Simulation summary

## IrCo(11-20) surface (R-3m), 8.0 Å thick layer
GGA-PBE results
remark: not the ground state
work function: 4.57 eV

## RuFe2Ni (P4/mmm), (110) surface, 8.4 Å film
GGA-PBE results
density of states within about 0.2 eV of the Fermi level: 1.330 states/eV per atom
spin polarisation near the Fermi level: -1.94 %
largest spin moment on one atom: 2.981 μB

## Zr3CN2 (P-3m1)
DFT-LDA results
remark: doubtful: it includes the strain energy of another functional's geometry
energy of formation: -1.79 eV/atom

## layered α-LiAlO2, substitutional phosphorus impurity at the oxygen site, -0.75% (0001) biaxial strain ({111} of the parent cubic lattice), 1 out of 14 replaced
GGA-PBEsol results
net spin moment of the cell: 1 μB
largest spin moment on one atom: 0.308 μB

## MgO (Fm-3m), (110) surface, 10.5 Å film
SevenNet-l3i5 (machine-learned potential) results
surface energy: 2.08 J/m2
observed: MgO (Fm-3m): mean surface energy = 1.2 J/m² (approximate experimental value)

## TaAsO5 (Pnma), neutral O vacancy (site 4 of 4), 28-atom cell, from the pure elements
revTPSS results
remark: doubtful: it includes the strain energy of another functional's geometry
defect formation energy: 2.05 eV

## zinc-blende GaAs(110) surface, 4.1 Å thick layer
r²SCAN+D3(BJ)+SOC results
ionization energy: 5.48 eV
observed: ionisation energy = 5.4 eV (single crystal, (110) face, cleaved surface, photoelectric yield spectra)

## In2GaSe4 (P3m1)
optB88-vdW results
energy of formation: -0.52 eV/atom

## pyrite-type CdSe2 (Pa-3), (001) surface, 10.1 Å film
PBE0@PBE results
calculated band gap: 2.04 eV

## MgZn3O4 (Pm-3m), neutral Zn vacancy, 32-atom cell
GGA-PBE results
net spin moment of the cell: 1.902 μB
largest spin moment on one atom: 0.123 μB

## Cd2SiO4 (Pbam)
r2SCAN meta-GGA results
energy of formation: -1.87 eV/atom

## PdNi(100) surface (C2/m), 12.8 Å thick layer
GGA-PBEsol results
mean distance to the nearest neighbour: 2.503 Å
distance between the film's outermost nuclei: 10.80 Å
shortest distance between two atoms: 2.427 Å

## 2H-SiC, neutral silicon monovacancy, C-rich limit, 36-atom supercell
PET-OMat-S (machine-learned potential) results
defect formation energy: 7.10 eV

## NaAgClBr (R3m), (11-20) surface, 8.1 Å film
GGA-PBE results
remark: doubtful: it includes the strain energy of another functional's geometry
surface energy: 0.18 J/m2

## ordered RbBr0.5I0.5 (P4/mmm)
GGA-PBEsol results
static permittivity: 8.3

## theta-Al2O3(001) surface, 10.9 Å thick layer
GGA-PBEsol results
mean distance to the nearest neighbour: 1.766 Å
distance between the film's outermost nuclei: 9.905 Å
shortest distance between two atoms: 1.708 Å

## ordered In0.75Ga0.25Sb (Cm)
PET-OMat-S (machine-learned potential) results
bulk modulus: 37 GPa

## rutile (TiO2), substitutional indium impurity at the titanium site, +1.2% biaxial strain in the (001) plane, 1/8 doping
r2SCAN meta-GGA results
remark: doubtful: it includes the strain energy of another functional's geometry
substitution energy: 6.65 eV

## Be3La2As2P2 (Amm2)
PET-MAD-S 1.6 (machine-learned potential) results
shear modulus (Hill average): 27.43 GPa
Young's modulus (Hill average): 72.64 GPa
highest zone-centre vibration of the computed cell: 661.8 cm⁻¹

## Mn2Fe3(010) surface (Fmmm), 7.8 Å thick layer
optB88-vdW results
net moment: 1.81 μB/atom

## InAlO3 (Cm)
SevenNet-0+D3(BJ) (machine-learned potential) results
elastic Debye temperature: 462.1 K

## LaHg2 (P6/mmm)
revPBE results
density of states within about 0.2 eV of the Fermi level: 0.696 states/eV per atom
mean Fermi velocity: 5.488 10⁵ m/s

## tetragonal ZrO2(101) surface, 8.8 Å thick layer
GGA-PBE results
remark: doubtful: it includes the strain energy of another functional's geometry
surface energy: 0.92 J/m2
observed: ZrO2 (tetragonal, P42/nmc): mean surface energy = 0.9 J/m² (nanostructure, surface enthalpy, nanocrystalline samples, area from XRD crystallite size, oxide melt solution calorimetry)

## ZrB12 (Fm-3m)
DFT-LDA results
remark: doubtful: it includes the strain energy of another functional's geometry
energy of formation: -0.23 eV/atom